Calculations on a (001) surface slab of Ti4CSb2 (thickness ≈ 14 Å, indices referred to the ordered cell, Hf substituted for the outermost Ti) with HSE yield a workfunction of 3.52 eV.
With GGA-PBEsol, we obtain for a (101) surface slab of Mn2Co4Ga2C (thickness ≈ 8 Å, indices referred to the ordered cell, Rh substituted for the outermost Co) a magnetic moment of 0.73 Bohr magnetons per atom.
With HSEsol, we obtain for Hf5Si4 [P4_12_12, #92] an average DOS within approximately ±0.4 eV of the Fermi level of 0.397 states/eV per atom.
With PBEsol+DMFT, we obtain for Fe7Rh [Im-3m, #229] a largest local d moment surviving at long times in the paramagnet of 2.152 μB and a max. instantaneous d moment of 2.530 μB.